{"compound": "Hf2Ni3Al5", "space_group": "Cmc21", "method": "r²SCAN", "energy of formation [eV per atom]": -0.61}
{"compound": "Na2CaI4", "space_group": "Cmmm", "method": "r²SCAN+rVV10", "energy of formation [eV per atom]": -1.64}
{"compound": "BaHg₈", "space_group": "I4/mmm", "method": "r²SCAN", "shear modulus [GPa]": 7, "Young's modulus [GPa]": 18}
{"compound": "Ca4CdO5", "space_group": "C2/m", "method": "r²SCAN", "net moment [μB per atom]": 0.00}